formula, system, method, remark, result
parallel-aligned WS₂ bilayer with the top layer shifted halfway from AbA BcB to AbA CaC stacking, "under 4 GPa of vertical compressive stress, atomic planes lettered upward, capitals mark anions", HSE06-D3(BJ) on r²SCAN+rVV10 geometries, "not checked against measurements; sensitive to the layer spacing, which this method didn't relax", total energy (enthalpy under pressure) referenced to AbA BcB stacking 48.45 meV per unit cell
parallel-aligned MoS₂ bilayer with the top layer shifted halfway from AbA BcB to AbA CaC stacking, "under 8 GPa of vertical compressive stress, atomic planes lettered upward, capitals mark anions", DFT-LDA, not checked against measurements, total energy (enthalpy under pressure) referenced to AbA BcB stacking 69.30 meV per unit cell; interlayer gap Δz between the interfacial atomic planes 2.549 Å